| crystal | space group | method | result |
|---|---|---|---|
| BaAu2GaSn | P4/nmm | DFT (r2SCAN) | average Bader volume per Ba atom 26.4 Å^3; average Bader volume per Au atom 27.4 Å^3; average Bader volume per Ga atom 17.9 Å^3; average Bader volume per Sn atom 23.8 Å^3 |
| Y5PtSe4 | I4/mmm | DFT (r2SCAN) | real part ε1 of the complex permittivity for 633 nm light -1.2; imaginary part of the relative permittivity at 633 nm 4.6 |
| Mg2CoV2O8 | Cmce | r²SCAN+U | saturation magnetization 0.24 T |
| ScZrFe2 | P4/mmm | DFT (r2SCAN) | n(Sc 3d) per atom summed over filled states 1.9; EF-referenced center of mass of the occupied Sc 3d partial DOS -1.46 eV; n(Zr 4d) per atom summed over filled states 3.3; EF-referenced center of mass of the occupied Zr 4d partial DOS -2.10 eV; n(Fe 3d) per atom summed over filled states 6.8; EF-referenced center of mass of the occupied Fe 3d partial DOS -2.16 eV |
| LiAgGa2Se4 | I-4 | DFT (r2SCAN) | pressure derivative of the band gap 82.0 meV/GPa; theoretical band-gap deformation potential dE_g/d ln V -3.87 eV; theoretical direct-gap volume deformation potential aV -3.87 eV; incompressibility K 47.2 GPa |
| Ti2CuSi2 | C2/m | DFT (r2SCAN) | Ti 3d projected DOS at the Fermi level (states/eV per Ti atom) 1.01; Cu 3d projected DOS at the Fermi level (states/eV per Cu atom) 0.11; Si 3p projected DOS at the Fermi level (states/eV per Si atom) 0.11 |
| RuIrO4 | I4_1md | DFT (r2SCAN) | incompressibility 282 GPa |
| iron diboride | P6_3/mmc | DFT (r2SCAN) | free-carrier plasma energy without interband screening 2.53 eV; minimum principal-axis bare plasma energy ħω_p,min 2.00 eV; lowest bulk plasmon energy 6.08 eV; solar absorptance αs (opaque) 50 %; luminous transmittance T_lum for a 10 nm thin film 20 %; width of the hyperbolic frequency range 0.00 eV |